Si, yttrium at an interstitial site (Y<sub>i</sub>), charge +2, spin 1/2, about C3v symmetry, nucleus: Si with 4 Si at 2.35 Å, 5.99 Å from the atom with the most spin, mean of 3 alike by HSE06 (remark: the isotropic part lacks core polarization) => ²⁹Si isotropic hyperfine coupling constant -16.0 MHz, silicon-29 dipolar hyperfine coupling constant (A∥ − A<sub>iso</sub>)/2 -0.62 MHz